DFT results

crystal & system & method & remark & result \\
\hline
H/Si(110) at a coverage of one H on every top-layer Si atom & etch step H2O2(g) → H2O (near the surface, with no covalent bond to it) + O (on the site's own Si and its neighbour H), with the surface's Si-H (the named bond) parted (the first reaction of H2O2 near the Si-H end group's bond of (*Si)(*SiH)2SiH), periodic slab with a lateral area of 1.25 nm² & RPBE//r²SCAN+rVV10 & not checked against measurements & pre-reaction adsorption energy (negative = favorable) 0.08 eV; product energy relative to the separated reactants -3.82 eV \\
La2O3 (0001) (hexagonal, hydroxylated, 10.0 OH/nm²) & reaction O-Ta(NtBu)(NEt2)2* + H2O → O-Ta(NtBu)(NEt2)(OH)* + HNEt2 (co-reactant's ligand exchange; following O-H* + Ta(NtBu)(NEt2)3 → O-Ta(NtBu)(NEt2)2* + HNEt2; the grafted Ta is bonded to one O and one OH of the surface), 1.20 nm² slab cell & rev-vdW-DF2//r²SCAN+rVV10 & not checked against measurements & adsorption energy prior to reaction, negative for binding -0.75 eV; reaction energy after desorption of the gaseous product, relative to the separated reactants -0.39 eV; energy of reaction from isolated reactants to isolated products, at the best site identified -0.59 eV; reaction energy ΔE, separated reactants → adsorbed products (before desorption) -0.79 eV; desorption energy of the gaseous product 0.40 eV \\
α-cristobalite SiO2(101) with 4.9 single silanols per nm² & reaction O-H* + Co(MeCp)2 → O-Co(MeCp)* + MeCpH (first ligand exchange), 1.63 nm² cell & r²SCAN+rVV10 & not checked against measurements & adsorption energy prior to reaction, negative for binding -0.84 eV; reaction energy ΔE, separated reactants → adsorbed products (before desorption) 0.19 eV \\
fluorinated m-HfO2(-111), F areal density 18.3 × 10¹⁴ cm⁻² & etch step HBr(g) → Br (on 1 Hf) + H (on 1 O), with the surface's Hf-F and Hf-F formed, and O-Hf and Hf-F parted (HBr splitting its H-Br bond, starting over Hf and O), lateral cell area of 1.31 nm² & RPBE//r²SCAN+rVV10 & not checked against measurements; the surface is metastable, as it has a lower form & pre-reaction adsorption energy, negative for a bound state 0.26 eV; reaction energy relative to the separated reactants 1.53 eV \\